First-principles data

Within ωB97M-V//r²SCAN+rVV10, the reaction HfI4* → Hf vacancy + HfI4(g) at a top Hf atom (originally bonded to 4 O and 3 Cl) on m-HfO2(-111) chlorinated to 9.2 Cl per nm² (lateral cell area of 1.31 nm²) (remark: not checked against measurements; includes the strain of a crowded layer; may include a rearrangement of the surface) is found to have an energy to desorb the etch product of 1.73 eV.

The reaction Al(OCH3)3* + 3 H* (on O) → Al vacancy holding 3 H + Al(OCH3)3(g) at a top Al atom (originally bonded to 3 O) on bare α-Al2O3(0001) (1.37 nm² cell) was studied in r²SCAN+rVV10 (remark: not checked against measurements), where its energy to desorb the etch product equals 6.31 eV.

Within HSE06-D3(BJ)//r²SCAN+rVV10, the reaction Al(SCH3)2* + F* → Al vacancy + AlF(SCH3)2(g) at a top Al atom (originally bonded to 5 F) on α-AlF3(01-12) at its fivefold-coordinated site (lateral cell area of 1.92 nm²) (remark: not checked against measurements; a state may be metastable) is found to have an energy to desorb the etch product of 4.97 eV.

The reaction InBr2* + F* → In vacancy + InFBr2(g) at a top In atom (originally bonded to 3 O and 3 F) on fluorinated bixbyite In2O3(111), with 3.4 F per nm² (1.78 nm² cell) was studied in RPBE//r²SCAN+rVV10 (remark: not checked against measurements; a state may be metastable), where its energy to desorb the etch product equals 2.79 eV.

The reaction NiH2* → Ni vacancy + NiH2(g) at a top Ni atom (originally bonded to 5 Cl) on NiCl2 (10-14) surface (lateral cell area of 1.44 nm²) was studied in RPBE//r²SCAN+rVV10 (remark: not checked against measurements; another spin state is close in energy; includes a rearrangement of the surface), where its energy to desorb the etch product equals 2.90 eV.

The reaction Zr(dmae)2* + 2 F* → Zr vacancy + ZrF2(dmae)2(g) (dmae = 2-dimethylaminoethoxide) at a top Zr atom (originally bonded to 6 F) on β-ZrF4 (100) facet (lateral cell area of 1.54 nm²) was studied in rev-vdW-DF2//r²SCAN+rVV10 (remark: not checked against measurements; a state may be metastable), where its energy to desorb the etch product equals 3.16 eV.

Within RPBE//r²SCAN+rVV10, the reaction LaH* + 2 F* → La vacancy + LaHF2(g) at a top La atom (originally bonded to 9 F) on LaF3 (0001) surface (lateral cell area of 1.33 nm²) (remark: not checked against measurements) is found to have an energy to desorb the etch product of 3.64 eV.

The reaction Zr(hfac)2* + 2 F* → ZrF2(hfac)2(g) at the added Zr atom (originally bonded to 6 F) on β-ZrF4(100) + 1 ZrF4 unit (lateral cell area of 1.54 nm²) was studied in HSE06-D3(BJ)//r²SCAN+rVV10 (remark: not checked against measurements), where its energy to desorb the etch product equals 2.13 eV.

Within RPBE//r²SCAN+rVV10, the reaction Ga(TMEDA)* + 3 F* → Ga vacancy + GaF3(TMEDA)(g) (TMEDA = tetramethylethylenediamine) at a top Ga atom (originally bonded to 5 F) on fivefold site of GaF3(01-12) (lateral cell area of 2.01 nm²) (remark: not checked against measurements) is found to have an energy to desorb the etch product of 1.45 eV.

Within rev-vdW-DF2//r²SCAN+rVV10, the reaction Zn(CH3COO)2* → Zn vacancy + Zn(CH3COO)2(g) at a top Zn atom (originally bonded to 4 F and 1 O) on fluorine-passivated wurtzite ZnO(10-10) with 11.9 fluorine atoms per nm² (lateral cell area of 1.34 nm²) (remark: not checked against measurements; the surface is metastable, as it has a lower form) is found to have an energy to desorb the etch product of 2.90 eV.

Within ωB97M-V//r²SCAN+rVV10, the reaction GaH* + 2 F* → Ga vacancy + GaHF2(g) at a top Ga atom (originally bonded to 3 F and 2 O) on fluorinated β-phase Ga2O3(010) with 11.6 F per square nanometre (lateral cell area of 1.37 nm²) (remark: not checked against measurements; a state may be metastable; the surface is metastable, as it has a lower form) is found to have an energy to desorb the etch product of 4.30 eV.

The reaction CuH* + Cl* → Cu vacancy + CuHCl(g) at a top Cu atom (originally bonded to 4 Cl) on CuCl2 (001) surface (lateral cell area of 1.67 nm²) was studied in RPBE//r²SCAN+rVV10 (remark: not checked against measurements; a lower magnetic state may exist; a state may be metastable; its electronic state is in doubt), where its energy to desorb the etch product equals 2.31 eV.

The reaction Mg* + 2 Cl* → Mg vacancy + MgCl2(g) at a top Mg atom (originally bonded to 5 Cl) on MgCl2(10-14) (1.56 nm² cell) was studied in ωB97M-V//r²SCAN+rVV10 (remark: not checked against measurements), where its energy to desorb the etch product equals 3.39 eV.